{"formula": "NbCoP", "sg": "Pnma", "xc": "r2SCAN", "ΔHf [eV atom⁻¹]": -0.88}
{"formula": "(100)-oriented Co₂Ge surface", "sg": "Pnma, orthorhombic", "case": "4.9 Å thick", "xc": "HISS", "N(E) within ~0.2 eV of EF [states/eV per atom]": 0.154, "maximum spin magnetic moment on a single atom [μB]": 1.932}
{"formula": "ZnAuAg₃", "sg": "Cm, monoclinic", "xc": "optB86b-vdW", "N(E) within ~0.4 eV of EF [states/eV per atom]": 0.278}
{"formula": "Ba₅Bi₃O", "sg": "Fmmm, orthorhombic", "case": "neutral missing Bi atom (site 2 of 3), 36-atom cell, chemical potentials of the pure elements", "xc": "r2SCAN", "energy of formation [eV]": 2.15}
{"formula": "ScHfCuGa", "sg": "F-43m, cubic", "case": "neutral missing Hf atom, 32-atom cell, chemical potentials of the pure elements", "xc": "HSE06", "remark": "doubtful: it includes the strain energy of another functional's geometry", "energy of formation [eV]": 1.44}
{"formula": "GeSi₁₃", "sg": "P1, triclinic", "case": "neutral missing Si atom (site 3 of 7), 42-site supercell, μ_Ge at the Ge-rich limit", "xc": "MACE-MPA-0 (machine-learned potential)", "energy of formation [eV]": 2.43}
{"formula": "(001)-oriented WAl surface", "sg": "Fd-3m, cubic", "case": "10.9 Å thick", "xc": "r2SCAN+rVV10", "work function [eV]": 4.13}
{"formula": "(11-20)-oriented SrBiO₃ surface", "sg": "R-3, rhombohedral", "case": "9.1 Å thick", "xc": "r2SCAN", "E_vac − E_VBM [eV]": 5.37}
{"formula": "TiIrCuAl", "sg": "F-43m, cubic", "case": "Ir-site Pt, on 1 of 8 sublattice sites", "xc": "r2SCAN", "N(E) within ~0.4 eV of EF [states/eV per atom]": 0.598}
{"formula": "Sn₅Ge₇", "sg": "P3, trigonal", "case": "Ge-site B (next to 4 Sn), on 1 of 21 sublattice sites", "xc": "SevenNet-l3i5 (machine-learned potential)", "substitutional energy [eV]": 1.05}
{"formula": "RbFeO₆I", "sg": "P312, trigonal", "case": "neutral I interstitial, calculated in a cell of 27 atoms", "xc": "r2SCAN", "calculated largest eigenvalue gap in the neighborhood of the Fermi level [eV]": 0.408, "calculated HOMO-LUMO energy gap ΔEHL [eV]": 0.086}
{"formula": "RuRh₄", "sg": "I4/m, tetragonal", "xc": "PBEsol", "minimum optical phonon frequency ω_min at the Γ point (imaginary modes negative) [cm⁻¹]": 182.4}
{"formula": "Rb₆Li₂Ag₄Bi₃Sb", "sg": "Cm, monoclinic", "xc": "HSE06", "average distance d_avg from Bi to the 2 nearest atoms [Å]": 2.784, "average distance d_avg from Sb to the 2 nearest atoms [Å]": 2.729}
{"formula": "Fe₂AlSi", "sg": "Pm-3m, cubic", "case": "neutral Si-on-Al antisite (8-fold site), calculated in a cell of 32 atoms", "xc": "r2SCAN", "mean outward NN displacement Δr around the defect [Å]": -0.048, "max. displacement of host atoms [Å]": 0.048}
{"formula": "CdSbI", "sg": "P2₁/m, monoclinic", "case": "atomically thin sheet, 2L", "xc": "LDA", "electron affinity χ [eV]": 5.27}
{"formula": "SrPdSb", "sg": "P63/mmc", "xc": "PBEsol", "N(E) within ~0.4 eV of EF [states/eV per atom]": 0.683}